First-principles data

With r2SCAN, we obtain for monoclinic GaIrCaSrO6 (#8) (uniaxial [001] strain of -1%) a longest Sr–neighbour distance in the first coordination sphere of 2.568 Å and an average lateral strain of 0.364 %. With r2SCAN-L, we obtain for tetragonal Co4CuV5 (#123) an average DOS within approximately ±0.2 eV of the Fermi level of 1.137 states/eV per atom. Calculations on tetragonal ZrInN2 (#123) with PBEsol yield a second-order elastic constant C13 of 129.8 GPa, a second-order elastic constant C33 of 307.9 GPa, a second-order elastic constant C44 of 44.32 GPa, a νH of 0.326, a longitudinal sound speed in the polycrystalline material of 6.254 km/s and a polycrystalline transverse sound velocity of 3.179 km/s. With PBEsol, we obtain for Sr2As2O2Se3 (C2/m) (remark: doubtful) a conduction-band effective mass of 0.29 m_e. Calculations on tetragonal Co4VHf3 (#123) ((001) biaxial strain, ε = -2%) with PBEsol+DMFT yield a max. long-lived d moment (PM state) of 0.529 Bohr magnetons, a largest instantaneous d-shell magnetic moment of 1.950 Bohr magnetons and a quasiparticle mass enhancement 1/Z of 1.679. Calculations on Fr3Rb2AgSbP (R3m) with AK13 yield a theoretical minimum direct band gap of 2.497 eV. With PBEsol, we obtain for Ba2Fe2OSe2Cl2 (I4/mmm) an E_form of -1.41 eV/atom. With PET-MAD-S 1.6 (machine-learned potential), we obtain for Sn3GeSe4 (R3m) an E_form of -0.36 eV/atom. With r2SCAN, we obtain for tetragonal CoRb2F4 (#139) a unit-cell edge length a of 4.130 Å, a c of 13.62 Å, a ρ_calc of 4.372 g cm⁻³, a mean nearest-neighbour (NN) spacing of 2.256 Å, a distance from rubidium to the closest atom in its first coordination shell of 2.825 Å and a longest Rb–neighbour distance in the first coordination sphere of 2.920 Å. In experiments on it, a = 4.135, c = 13.67 Å (K2NiF4 type). With mBEEF, we obtain for rhombohedral WV4C4P (#166) an E_form of -0.34 eV/atom. With PET-OMat-S (machine-learned potential), we obtain for tetragonal Ni2RuW5 (#115) (remark: without LO-TO splitting) a highest optical phonon frequency at Γ of 274 cm⁻¹. With r2SCAN, we obtain for trigonal Ga4In3BSb8 (#156) an average volume per atom of 29.9 Å³/atom. Calculations on rhombohedral Co4VSc3 (#166) (at the lattice parameters of Sc3VRu4) with r2SCAN (remark: doubtful) yield an average DOS within approximately ±0.2 eV of the Fermi level of 0.427 states/eV per atom, a spin polarization around the Fermi energy of 45.43 % and a highest spin moment of any atom of 1.485 Bohr magnetons. With r2SCAN, we obtain for tetragonal InAgSe2 (#84) (uniaxial [100] strain of +0.5%) (remark: doubtful) a mh* (harmonic average over directions) of 0.834 m_e. Calculations on monoclinic Mo3Ta2 (#12) with PBEsol yield an E_form of -0.10 eV/atom. With LDA, we obtain for tetragonal AlIr3 (#140) ((001) biaxial strain, ε = +2%) a theoretical bandgap of 0.00 eV. With PBEsol, we obtain for MgLa2C2 (I4/mmm) an E_form of 0.15 eV/atom. With HSE06, we obtain for orthorhombic Cr2VTiN4 (#47) (remark: doubtful) a net magnetic moment μ of 0.46 μB per atom. With HISS, we obtain for monoclinic VZr2HfN4 (#8) (+1.5% [100] uniaxial strain, lateral dimensions fixed) a highest spin moment of any atom of 2.067 Bohr magnetons. With HSE06, we obtain for Sc2GeO4 (Fd-3m) (at 4 GPa) an average volume per atom of 12.8 Å³/atom. Calculations on trigonal ZrHfSi2C4 (#156) with LDA yield a theoretical bandgap of 0.79 eV. With HSE06, we obtain for rhombohedral Cd3Pb2S3Se2 (#160) an E_form of -0.58 eV/atom. Calculations on monoclinic TeAsI (#12) with rev-vdW-DF2 (remark: without LO-TO splitting) yield a highest optical phonon frequency at Γ of 207 cm⁻¹. With PET-OMAD-S (machine-learned potential), we obtain for monoclinic ZnPb5Se6 (#12) (uniaxial [001] strain of +1%) an E(ε) − E(0) of 0.352 meV per atom and a uniaxial normal stress (compression negative) of 0.415 GPa.